{"formula": "Cs3K2AuBi2", "sg": "R-3m", "xc": "r2SCAN+rVV10 shifted to the HSE06 gap", "refractive index in the long-wavelength limit": 2.78, "high-frequency relative permittivity": 7.70, "refractive index at 589 nm": 3.92, "zero-frequency electronic birefringence Δn(0)": 0.593, "birefringence at 589 nm": 1.642, "direct absorption edge (α = 1 μm⁻¹) [eV]": 1.65}
{"formula": "Sr8Fe8O23", "sg": "I4/mmm", "xc": "r2SCAN+U", "heat of formation [eV per atom]": -2.28}